Computed values

Formula; Case; Theory; Remark; Result
hexagonal GaN; Si_{Ga}–Ca_{Ga} complex, charge 0, atom: N with 1 Si at 1.72 Å, 2 Ga at 1.95 to 1.96 Å and 1 Ca at 2.26 Å, 1.7 Å from the defect; DFT-r2SCAN; -; "ground-state partial charge on nitrogen from Bader analysis -1.94 e; change in N Bader charge relative to the perfect crystal -0.33 e"
beta-Si₃N₄ (10-10) (clean surface); "surface N atom (bonded to 2 Si, and to Zn of the adsorbate; level with the adsorbate-free surface's top heavy atom; one of 2 alike) beside intact adsorbed ZnEt2, adsorbed at an areal density of 0.76/nm²"; r2SCAN on r2SCAN+rVV10 geometries; at best metastable, as a reacted form is lower; "Bader effective charge of nitrogen in the ground state -2.16 e; Bader charge of N with the core hole (hole charge included) -1.64 e; spread of the N 1s initial-state shifts across like atoms (highest minus lowest) 0.11 eV"
H–Ge(100)(2×1) with one Ge–H bond per dimer atom; "N atom (in C8H24N4Ta; bonded to 2 C and Ta; N-C 1.45 Å, N-Ta 1.97 Å; one of 3 alike) of the adsorbed product of the step Ge-H* + Ta(NMe2)5 → Ge-Ta(NMe2)4* + HNMe2, adsorbed at an areal density of 0.78/nm²"; r2SCAN on r2SCAN+rVV10 geometries; the product may have lower forms; "Bader effective charge of nitrogen in the ground state -1.29 e; Bader charge of N with the core hole (hole charge included) -1.20 e; gain in QTAIM electron population of the adsorbate due to the core hole (exaggerates the charge transfer) 0.18; spread of the N 1s initial-state shifts across like atoms (highest minus lowest) 0.22 eV"